crystal	space group	system	functional	remark	result
reaction Cu(hfac)(vtms)* → Cu(vtms)* + hfac* on Al/Cu-terminated η2-CuAl(001) (axes b < c < a)	-	hfac: hexafluoroacetylacetonate, vtms: vinyltrimethylsilane, SiC5H12	optB88-vdW//rev-vdW-DF2	the same calculation in rev-vdW-DF2 missed its lab check; it probably has a faster way to split	Ea from the adsorbed reactant 0.26 eV; Ea,app (from the gas-phase reactant) -3.81 eV
indium zinc oxide (amorphous, 1 In per 3 Zn)	-	O atom (bonded to 1 In and 3 Zn; 3.37 Å from the defect) at an O vacancy (charge +2; the missing O was bonded to 1 In and 2 Zn; nearest metals Zn at 2.2 Å, In at 2.2 Å, Zn at 2.2 Å, Zn at 2.5 Å and Zn at 2.8 Å)	DFT (r2SCAN)	not checked against measurements; a learned potential made the glass; without the cell's charged background, about 0.2 eV higher per unit of positive charge; with the core hole its sign may differ	initial-state contribution to the O 1s binding energy shift from the average over O atoms in the defect-free film 0.04 eV; ΔEB(O 1s, initial state) with respect to the same site in the defect-free cell 0.09 eV
F-terminated monoclinic HfO2(001) (7.6 bridging F/nm²)	-	surface Hf atom (bonded to 4 O and 2 F, and to N of the adsorbate; 0.9 Å below the adsorbate-free surface's top heavy atom) beside intact adsorbed SiMe3(NMe2), θ = 0.95 nm⁻²	r2SCAN ΔSCF on r2SCAN+rVV10 geometries	its lab check passed, but had no case like this; one of several forms of this termination; the surface is metastable, as it has a lower form; its calibration, in a metal, may not carry over; less sure for a transition metal in a compound	Hf 4f7/2 binding energy (referenced to the vacuum level of the adsorbate-free surface, calibrated to one measured line) 22.65 eV
Al/Mo co-substituted rutile TiO2 (2 Al and 1 Mo per 8 f.u., each replacing one Ti)	-	lowest-energy configuration found, relaxed at zero stress, space group Imm2, ideal rutile axes a ≤ b, single domain, clamped, 0 K	r2SCAN+rVV10 with PBEsol's Born charges and ε∞	this method missed its lab check; another form of the cell is lower in this method; functionals give different space groups; the cell is polar, so this may be a frozen ferroelectric's response; undoped rutile TiO2 comes out much too soft	Tr(ε_static)/3 85.1; εs along a 98.1; static dielectric constant along b 98.1; εc(0) 58.9
a-ZrO2/a-SiO2 interface with a nearby oxygen vacancy	-	depth 4.0 Å from interface 2 into amorphous ZrO2, site bonded to 3 Zr, EF at VBM(a-ZrO2), relative to gas-phase O2 molecules	DFT (r2SCAN)	one site in one model; a nearby site is lower; a lower state of another sort isn't counted; a lower structure may be missing; not checked against measurements	formation energy (q = +2) 1.25 eV
2H-MoTe2 (P63/mmc) with I on 6.25% of the Te sites (1.6×10²¹ cm⁻³)	-	bulk layered crystal, periodic array of neutral dopants, at the undoped r2SCAN+rVV10 lattice, site symmetry 3m, no spin-orbit coupling	r2SCAN on r2SCAN+rVV10 geometries	not checked against measurements; another form is close in energy, and other methods may prefer it; its carriers are neither clearly free nor bound	Ec(K) − E_CBM in the undoped host 0.139 eV; depth of the valence valley at K below the valence band edge in the undoped host 0.071 eV; change in the K-point valence valley depth below the VBM due to doping -0.137 eV
VSi2	P6222	C migration by the interstitial mechanism, in the slowest direction, along [001]	r2SCAN + harmonic transition-state theory	not checked against measurements; reaching this path from the most stable site may cost more	log10 of the diffusion coefficient in m²/s at 100 °C -25.1; log10 of the diffusion coefficient in m²/s at 400 °C -16.5; log10 of the diffusion coefficient in m²/s at 800 °C -12.5; activation energy for diffusion from the Arrhenius slope at 400 °C 1.43 eV; log₁₀[D₀/(m² s⁻¹)] at 400 °C -5.7
adsorbate-free Cu(110)	-	N atom (in H3N2; bonded to 2 H and N, and to Cu of the surface) of the adsorbed product of the step N2H4 → NHNH2* + H* (N2H4 dissociates at a bond to H), θ = 0.93 nm⁻²	r2SCAN on r2SCAN+rVV10 geometries	the product may have lower forms	atoms-in-molecules (AIM) charge on N in the ground state -0.82 e; Bader charge on N in the core-hole state, including the charge of the hole -0.98 e; extra electrons in the adsorbate's Bader volumes with the core hole relative to the ground state (overestimate of charge transfer) 0.56
borophosphosilicate glass with three B and two P to 14 Si (modelled as Si28B6P4O75)	-	reaction B-O + HBr → B-Br + H-O of one molecule with one B-O bond, at one 1.36 Å bond picked as typical, with the attacked B bonded to 3 O, and the leaving O to 1 B and 1 Si at an angle of 137° to the bond	rev-vdW-DF2 on r2SCAN+rVV10 geometries	barely checked against measurements; the glass is a bond-switching model; probably about 0.2 eV too low, to judge by coupled cluster on molecules; the attacked bond doesn't fully break	barrier height ΔE‡ relative to the infinitely separated molecule and glass 1.36 eV; activation energy relative to the molecule's lowest-energy state next to the bond 1.08 eV
wurtzite GaN	-	complex formed by Ga-site Mn and a N vacancy, M_tot = 4 μ_B at q = +3, M_tot = 3 μ_B at q = +2	DD-r2SCAN	a lower electronic state was found; such values missed their lab check	Eem for electron capture at q = +3 (vertical, if radiative) 2.27 eV; E_abs for hole photoemission to the valence band from q = +3 (vertical) 1.42 eV
the reaction cyclo[CCHCHCHCH]* → CHCHCHCHC* on Al/Ru-terminated RuAl(110)	-	-	r2SCAN+rVV10//rev-vdW-DF2	the same calculation in rev-vdW-DF2 missed its lab check; the slab's lower magnetic state isn't used	Ea from the adsorbed reactant 0.51 eV
(Ge, Sn) co-doped monoclinic ZrO2 (P21/c) with 3.12% Ge and 3.12% Sn on the cation sites	-	fully relaxed, single Zr30GeSnO64 SQS	DFT-PBEsol	-	direction-averaged clamped-strain static permittivity 20.5; lowest principal clamped static permittivity ε^S 17.0; median principal value of the static relative permittivity tensor, constant strain 21.0; highest principal static relative permittivity at constant strain 23.5
HfZrO4	Pc	complex formed by Hf-site Si and Hf-site W, polar orthorhombic phase, Hf and Zr in alternate (001) planes, charge +2, atom: Si with 4 O at 1.65 to 1.69 Å, part of the defect	HSE06 ΔSCF on r2SCAN geometries	such values missed their lab check; the frozen core may make Si's shifts 10 to 20% too large	Si 2p core-level shift with respect to Si_Hf in the 0 charge state 0.03 eV
tetragonal W2N of β-Mo2N type, bare (001) surface	-	ordered monolayer of the phosphonic acid C18H39O3P (R-PO(OH)2 → RPO3H* + ½ H2, R = octadecyl), Γ = 3.64 molecules nm⁻², 2/cell	rev-vdW-DF2	this kind of calculation missed its lab check; such changes were mostly too negative	ΔΦ -1.95 eV
an O vacancy with added 2 F near the interface of SiO2 on Si(001) (model 2)	-	5.2 Å into the amorphous SiO2 from interface 1	DFT (r2SCAN)	one site in one model; not checked against measurements	passivation reaction energy ΔEr (products minus reactants, F2 molecules as the atom reservoir, EF at mid-gap of Si) -9.96 eV; passivation reaction energy (negative if exothermic) from 2 HF, releasing H2 (Fermi level at mid-gap of Si) -4.32 eV
amorphous Ga-Zn oxide (Ga:Zn = 1:2)	-	Ga atom (bonded to 4 O; 2.87 Å from the defect) at an O vacancy (charge 0; the missing O was bonded to 2 Ga and 1 Zn; nearest metals Zn at 1.5 Å, Ga at 1.9 Å, Ga at 2.4 Å, Ga at 2.9 Å and Zn at 3.2 Å)	HSE06 on r2SCAN geometries	such values missed their lab check; a learned potential made the glass; includes a lasting rearrangement of the glass	nuclear quadrupole coupling constant C_Q of ⁷¹Ga 9.5 MHz
bare Pt(111)	-	ordered monolayer of the alkyne C6H10 (R-C≡CH → RCC* + ½ H2, R = butyl)	optB88-vdW on rev-vdW-DF2 geometries	not checked against measurements; a small difference, which magnifies errors; at one density or more, includes a rearrangement of the surface	grafting energy per additional molecule between grafting densities of 3.75 and 4.28 nm⁻² (negative = favourable) -1.7 eV; grafting energy per additional molecule between grafting densities of 4.28 and 5.00 nm⁻² (negative = favourable) -1.4 eV
α-cristobalite SiO2(101) with 4.9 single silanols per nm²	-	reaction O-Zr(MeCp)2(OMe)* + NH3 → O-Zr(MeCp)2(NH2)* + MeOH (co-reactant's ligand exchange; following O-H* + Zr(MeCp)2Me(OMe) → O-Zr(MeCp)2(OMe)* + CH4; the grafted Zr is bonded to one O of the surface), 1.63 nm² cell	transition-state theory on HSE06-D3(BJ)//r2SCAN+rVV10 with a ωB97M-V cluster correction	r2SCAN+rVV10 missed its lab check on barriers; the products lie above the transition state	log10 of the number of barrier crossings per second per free site from the gas at 1 Torr and 100 °C 0.0; log10 of the number of barrier crossings per second per free site from the gas at 1 Torr and 200 °C 0.5; log10 of the number of barrier crossings per second per free site from the gas at 1 Torr and 300 °C 0.8; log10 of the number of barrier crossings per second per free site from the gas at 1 Torr and 400 °C 1.0; base-10 logarithm of the forward reaction rate constant (s⁻¹) from the adsorbed complex at 100 °C 5.2; base-10 logarithm of the forward reaction rate constant (s⁻¹) from the adsorbed complex at 200 °C 6.7
a vacancy of O at the 180° domain wall on (110) in tetragonal PbTiO3	-	with a and b clamped to SrTiO3, charge +2, defect at (0.5, 0.5, 0) of the non-polar parent's cell, one defect per 91 Å² of wall	HSE06 on r2SCAN+rVV10 geometries	not checked against measurements; uncorrected for its images' field, which can attract the wall; may not be converged with the cell's length	easier-direction activation barrier for a domain-wall step across the defect 0.047 eV; energy barrier for the DW to step through the point defect, hard direction of motion 0.048 eV; overall activation energy for the domain wall to cross the defect, easier direction 0.729 eV; overall barrier to wall passage through the defect, higher-barrier direction 0.731 eV
amorphous In-Zn oxide (In:Zn = 1:2)	-	Zn atom (bonded to 4 O; 3.49 Å from the defect) at interstitial H (charge -1; as H on metal; nearest metals Zn at 1.7 Å, Zn at 1.7 Å, Zn at 2.6 Å, Zn at 2.7 Å and Zn at 2.9 Å)	HSE06 on r2SCAN geometries	such values missed their lab check; a learned potential made the glass; usually not the lowest form at this charge; includes a lasting rearrangement of the glass	⁶⁷Zn quadrupole coupling constant (C_Q) 21.7 MHz
oxidative addition reaction NiCl2 + SiHCl3 → NiH(SiCl3)Cl2 in the gas phase	-	-	ωB97X-D3(BJ)	a species has a lower, rearranged form; a species has a lower isomer; a species is a high-lying quintet, not what would really form	Hirshfeld charge at the Ni center of the product 0.25 e
aqueous cleavage of the Si-N bond of SiCl(OH)2-NHSiH3 (a cluster model of nitride with leftover Cl) by H2F3⁻	-	3 additional explicit water molecules, 1 M etchant, associative mechanism	r2SCAN-D4/SMD//B3LYP-D4	this method missed its lab check; ωB97M-V's Si-N barriers are far below those from measured etch rates	Gibbs free energy barrier at 25 °C (largest rise from the reactants or any preceding minimum) 29.3 kJ mol⁻¹; log10 of the Eyring rate constant per bond (s⁻¹) at 25 °C and 1 M etchant 7.7
gaseous ReOCl	-	name: chlorooxorhenium	G0W0@ωB97X-D3(BJ)//ωB97X-D3(BJ)	not checked against measurements	negative of the energy of occupied level 1 relative to vacuum, counted from the highest, degenerate levels grouped 8.4 eV; negative of the energy of occupied level 2 relative to vacuum, counted from the highest, degenerate levels grouped 9.2 eV; negative of the energy of occupied level 3 relative to vacuum, counted from the highest, degenerate levels grouped 9.7 eV; negative of the energy of occupied level 4 relative to vacuum, counted from the highest, degenerate levels grouped 10.0 eV; negative of the energy of occupied level 5 relative to vacuum, counted from the highest, degenerate levels grouped 12.6 eV; negative of the energy of occupied level 6 relative to vacuum, counted from the highest, degenerate levels grouped 12.7 eV
GaAl3P4	P-43m	Ga-site Cu, chemically ordered alloy	hybrid DFT (HSE06)	this method missed its lab check on levels	zero-phonon line for hole capture in charge state -2 1.21 eV; relaxation energy for hole capture in charge state -2 0.19 eV; average phonon energy for hole capture in charge state -2 37 meV; Huang–Rhys factor (lower bound) for hole capture in the -2 charge state 5.1; classical NMP hole-capture barrier (initial charge state -2) 1.38 eV; emission peak energy for radiative hole capture in charge state -2 1.02 eV